We ran BEEF-vdW + harmonic transition-state theory on rescaled rev-vdW-DF2 geometries and vibrations on outward diffusion of C at the Al/Ru-terminated RuAl(110) surface (1.3 C atoms/nm², from its most stable site up to 2.15 Å deep to that on the surface) (remark: not checked against measurements) and found that its log10 of the rate constant in s⁻¹ (200 °C) is 7.6, its log10 of the rate constant in s⁻¹ (300 °C) is 8.6 and its log10 of the rate constant in s⁻¹ (400 °C) is 9.2.
We ran binary-encounter-Bethe (BEB) theory on G0W0 levels//ωB97X-D3(BJ) on gaseous BH2Me (name: methylborane) (remark: this method missed its lab check) and found that its peak total electron-impact ionization cross section is 5.97 Å².
We ran DFT (r2SCAN) on an O atom (bonded to 3 In and 1 Ga; 3.18 Å from the defect) at an O vacancy holding two H (charge 0; as two H on metals; the missing O was bonded to 2 In and 2 Ga; nearest metals Ga at 2.2 Å, Ga at 2.2 Å, In at 2.3 Å, In at 2.8 Å and In at 3.4 Å) in amorphous ternary oxide containing indium and gallium in a mole ratio of 1 to 1 (remark: such values missed their lab check; a learned potential made the glass) and found that its quadrupole coupling C_Q of ¹⁷O is 3.31 MHz and its field-gradient asymmetry η is 0.71.
We ran DFT (PBEsol) on the band of the Si-N stretch of NH2 bonded to Si (3 modes per cell) at the reacting site before the step N-H* + RuCp2 → N-Ru(C5H5)* + CpH on β-Si3N4(0001) with 6.0 NH2 and 6.0 NH per nm² (1.5 nm² cell) and found that its mean length of the stretching bonds is 1.732 Å.
We ran vdW-DF2 on HCOOH adsorbed on bare Ni(111) (coverage 1.20 per nm², intact) and found that its shortest bond from adsorbate O to surface Ni is 2.12 Å.
We ran DD-PBE0 on HSE06 geometries on Hf on Zr's site next to interstitial O in monoclinic ZrO2 (P21/c) (charge +1, spin 1/2, about C1 symmetry, nucleus: O with 1 Hf at 2.05 Å, 2 Zr at 2.09 to 2.15 Å and 1 O at 2.32 Å, 2.32 Å from the atom with the most spin) (remark: this charge is never the stable one) and found that its isotropic ¹⁷O hyperfine coupling a is -19.6 MHz, its axial ¹⁷O hyperfine coupling b (A∥ = a + 2b) is -16.3 MHz, its quadrupole coupling eQVzz/h of ¹⁷O is 1.09 MHz and its net spin on the atom (in its Voronoi cell) is 0.094 electrons.
We ran r²SCAN + T-matrix and Boltzmann transport on C-site Ba in 4H-SiC (4H polytype, hexagonal carbon site, q = +2, 2 unpaired spins, without phonon-carrier scattering, defect density 1e20 cm⁻³, orientation-averaged) (remark: this method missed its lab check on dopants that give free carriers; the defect's scattering is probably a little low; leaves out scattering by the defect's spin or reorientation) and found that its lattice thermal conductivity at 300 K (free paths limited by boundaries to 20 nm) is 22.9 W/(m K), its lattice thermal conductivity at 300 K (free paths limited by boundaries to 100 nm) is 47.4 W/(m K) and its lattice thermal conductivity at 300 K (free paths limited by boundaries to 1000 nm) is 76.7 W/(m K).
We ran PBEsol on HSE06 geometries on interstitial O (charge -2; 2.7 Å into the amorphous HfO2 from the interface; nearest its centre are O at 0.0 Å, Hf at 2.1 Å and Hf at 2.1 Å) in a stack of HfO2 on In3GaZn2O8 (both amorphous) (remark: atoms' shifts narrowly missed their lab check; one small model of the interface; includes a wider rearrangement of the stack; atoms move off their sites) and found that its initial-state O 1s binding-energy shift caused by the defect (one atom 3.6 Å from the defect's centre) is -0.14 eV, its initial-state Hf 4f binding-energy shift caused by the defect (one atom 3.7 Å from the defect's centre) is -0.17 eV and its initial-state Zn 2p binding-energy shift caused by the defect (one atom 3.8 Å from the defect's centre) is -0.26 eV.
When the band of the Zr-O stretch of OH bonded to In and Zr (one mode per cell) at the reacting site before the step O-ZrCl3* + H2O → O-ZrCl2(OH)* + HCl (earlier: ZrCl4 binds at O-H and loses Cl as HCl) on amorphous InGaZnO4 with 6.9 OH/nm² (1.2 nm² supercell) is calculated with rev-vdW-DF2 (remark: one small patch, and a learned potential made the glass; other bonds also changed, which the equation doesn't show), the mean length of the stretching bonds is 2.018 Å.
We ran DFT (r2SCAN) on Mo-site Sc in MoN (Pnma, orthorhombic) and found that its Bader charge of Sc is 1.74 e, its magnetic moment of Sc is 0 μB, its relaxation volume is 1.5 Å³, its shortest Sc-N distance is 2.17 Å and its shortest Sc-Mo distance is 2.79 Å.
When the reaction HI* → H* + I* on Si-terminated NbSi2(10-12) precovered with 5.2 I per nm² (1.53 nm² cell) is calculated with harmonic transition-state theory on RPBE//rev-vdW-DF2 (remark: the surface itself rearranges; the saddle is mainly another motion than the bond's breaking), the log10 of the forward rate constant in s⁻¹ (200 °C) is 10.1, the log10 of the forward rate constant in s⁻¹ (300 °C) is 10.5, the log10 of the forward rate constant in s⁻¹ (400 °C) is 10.8 and the log10 of the backward rate constant in s⁻¹ (300 °C, per site at unit coverages) is 1.7.
When a Ti atom (in C9H21O3Ti; bonded to 3 O, and to 3 O of the surface) of the adsorbed product of the step O-H* + Ti(OiPr)4 → O-Ti(OiPr)3* + iPrOH on monoclinic HfO2(001) hydroxylated to 7.6 bridged OH groups/nm² (surface coverage 0.95 nm⁻²) is calculated with r²SCAN on r²SCAN+rVV10 geometries (remark: the product may have lower forms), the Bader charge of Ti (ground state) is 2.30 e, the Bader charge of Ti (with the core hole, counting its charge) is 2.08 e and the adsorbate's gain of Bader electrons with the core hole (which overstates the charge transfer) is 0.44.